First-principles data

| crystal | symmetry | functional | result |
|---|---|---|---|
| BiGaPt$_2$ | P2$_1$/m | r2SCAN | minimum Pt–Ga interatomic distance 2.55 Å; minimum Pt–Bi interatomic distance 2.86 Å |
| Ba3Pt7Au2 | R-3m | r2SCAN | minimum Pt–Au interatomic distance 2.77 Å; shortest Pt–Pt bond length 2.80 Å; minimum Ba–Pt interatomic distance 3.22 Å; minimum Ba–Au interatomic distance 3.25 Å |
| C$_3$Cr$_2$Er$_2$ | C2/m | r2SCAN | minimum Cr–C interatomic distance 1.88 Å; minimum Er–C interatomic distance 2.42 Å |
| CuScSe$_2$ | Pnma | r2SCAN | minimum Cu–Se interatomic distance 2.38 Å; minimum Sc–Se interatomic distance 2.63 Å |